DFT results

| Formula | Symmetry | Case | Functional | Remark | Result |
|---|---|---|---|---|---|
| charge-compensated Sr-doped tetragonal HfO₂ (P42/nmc) with Sr on 3.12% of cation sites and vacancies on 1.56% of O sites | - | epitaxially strained to the (111) plane of the polar phase at -3% biaxial strain, in its own lowest-energy orientation, single Hf₃₁SrO₆₃ SQS | GGA-PBEsol | the same calculation in r2SCAN+rVV10 missed its lab check; the tetragonal cell is distorted, and is tetragonal only on average | energy relative to the polar Pca21 film -4.2 meV per formula unit |
| amorphous phase of In-Ga-Zn-O with 4:1:1 cation stoichiometry | - | O atom (bonded to 4 In; 2.92 Å from the defect) at interstitial H (charge -1; as a hydroxyl; nearest metals In at 2.4 Å, Zn at 2.5 Å, In at 2.5 Å, In at 2.8 Å and In at 2.9 Å) | HSE06 on r²SCAN geometries | such values missed their lab check; a learned potential made the glass; metals trap two of the electrons, and in HSE06 such forms are almost never as stable as charge +1; includes a lasting rearrangement of the glass | quadrupole coupling C_Q of ¹⁷O -2.51 MHz |
| cubic TiN (titanium(III) nitride) | Fm3̄m, No. 225 | W diffusion via vacancies, occupying the Ti lattice site, associated with a missing Ti atom | PBEsol on r²SCAN geometries | not checked against measurements; activation energies built on it missed their lab check | migration barrier (in all three dimensions) 4.66 eV; top of the highest hop in which the guest moves (above the lowest guest-vacancy pair) 4.66 eV |
| Ga dangling bond (backed by three N) with Ge in place of the Ga near the interface of SiO2 on the polar faces of GaN | - | distance from interface 1 0.7 Å, within GaN, (0001) Ga-face in contact with SiO₂ | HISS | one site in one model; the same calculation in HSE06 missed its lab check | transition level above valence band of GaN (+2/+1) 1.54 eV; transition level above valence band of GaN (+1/0) 2.35 eV |
| Janus MoSSe homobilayer with atomic sequence Se-Mo-S-S-Mo-Se and stacking sequence AbA BcB from bottom to top | - | bottom-up stacking notation, uppercase anions, clamped-ion calculation with symmetric dual-gate doping and 300 K carriers | rev-vdW-DF2 with spin-orbit coupling | not checked against measurements | share of the carriers on layer 1 from the bottom with 3×10¹³ holes per cm² 0.47; share of the carriers on layer 2 from the bottom with 3×10¹³ holes per cm² 0.53; share of the carriers on layer 1 from the bottom with 1×10¹³ holes per cm² 0.47; share of the carriers on layer 2 from the bottom with 1×10¹³ holes per cm² 0.53; share of the carriers on layer 1 from the bottom with 0.3×10¹³ holes per cm² 0.47; share of the carriers on layer 2 from the bottom with 0.3×10¹³ holes per cm² 0.53 |
| quartz (silicon(IV) oxide) | P3₂21, No. 154 | complex formed by a N dopant on an O site and a Ga dopant on a Si site (NO–GaSi), charge -1, spin 1/2, about C1 symmetry, nucleus: O with 1 Si at 1.57 Å and 1 Ga at 1.81 Å, 2.96 Å from the atom with the most spin | DD-PBE0 on HSE06 geometries | - | isotropic ¹⁷O hyperfine coupling a -6.66 MHz; axial ¹⁷O hyperfine coupling b (A∥ = a + 2b) -1.93 MHz; quadrupole coupling eQVzz/h of ¹⁷O -4.61 MHz; net spin on the atom (in its Voronoi cell) 0.010 electrons |
| aqueous [LaCl2(H2O)7]⁺ | - | capped square antiprismatic, singlet | ωB97M-V/SMD//B3LYP-D4 with no outer waters | - | HOMO energy -10.064 eV; LUMO energy (may be a diffuse state) 0.326 eV; continuum solvation energy -383.6 kJ/mol; dipole moment (about the center of mass) 5.72 D |
| MoCp(CO)2 adsorbed on Mo(110) precovered with 11.4 O per nm² | - | slab area 1.75 × 10⁻¹⁴ cm² per cell | rev-vdW-DF2 | the layer has a lower arrangement that the search missed | net Bader charge on the adsorbate -0.89 e; work function change on adsorption -0.71 eV; highest harmonic wavenumber of the adsorbate 3156 cm-1 |
| second transition state in the aqueous cleavage of the B-O bond of BF2-OSi(OH)3 (a cluster model of borosilicate glass) by acid hydrolysis with H3O⁺ | - | 3 further explicit waters, etchant at 1 mol/L, associative path; at this point: H transfer | B3LYP-D4/C-PCM | - | B-O distance (bond to the leaving group) 1.491 Å; magnitude of the imaginary frequency 437 cm-1 |
| dissociation of adsorbed SiI₂CH₃ into adsorbed CH₃ and SiI₂ on the Si-terminated (112) surface of tetragonal MoSi₂ | - | - | RPBE//rev-vdW-DF2 | not checked against measurements; a pose with a barely broken bond is lower | reaction energy (each species adsorbed separately) -0.12 eV |
| cubic HfC (hafnium(IV) carbide) | Fm3̄m, No. 225 | neutral Hf-site vacancy (VHf), reconstructed configuration, off-lattice host C atoms, Hf removed to a reservoir of the pure element | PBEsol on rescaled r²SCAN geometries | not checked against measurements | defect formation energy 9.00 eV |
| aqueous-phase attack of the NH₂O⁻ ion that cleaves the Si–N bond of SiF₃-NHSiH₃ (a cluster representing silicon nitride) | - | 3 additional explicit H₂O, etchant at 1 mol L⁻¹, associative reaction path | ωB97M-V/SMD//B3LYP-D4 | this method missed its lab check; no saddle was found, so a constrained structure stands in for it | electronic energy of the sixth transition state relative to the separated reactants (Si-N breaks) -129.6 kJ/mol |
| cubic Nb (columbium) | Im3̄m, No. 229 | Rh replacing Nb at the peak of the γ-surface path for a 1/2[11̄1] displacement on (110) | RPBE on r²SCAN geometries | not checked against measurements | segregation energy (on the site nearest the fault plane, negative if bound) 0.223 eV; segregation energy (on the lowest site near the fault, negative if bound) 0.036 eV |
| cubic TaC (tantalum(IV) carbide) | Fm3̄m, No. 225 | fluorine trapped by the tantalum vacancy, F next to 5 Ta and 7 C, host C displaced off the lattice sites, including the vacancy's formation, F taken from HF with release of H2, removed Ta referred to the pure element | RPBE on rescaled r²SCAN geometries | not checked against measurements | solution energy (without zero-point energy) 6.06 eV; solution energy (with zero-point energy from r2SCAN) 5.99 eV |
| interstitial H near the Si₀.₅Ge₀.₅/Si(001) interface, with the Si₀.₅Ge₀.₅ pseudomorphic | - | distance from interface 1 7.4 Å into Si₀.₅Ge₀.₅, charge +1 structure bonded to 1 Ge + 1 Si, charge -1 structure bonded to 1 Si | TASK | one site in one model; the same calculation in HSE06 missed its lab check | transition level above valence band of Si0.5Ge0.5 (+1/-1) 0.12 eV |
| gas-phase reaction PH2(NH2) → PH + NH3 | - | - | r²SCAN-D4//PBE0-D3(BJ) | not checked against measurements; the products need a change of spin | activation enthalpy at 298 K (one step) 228.6 kJ/mol |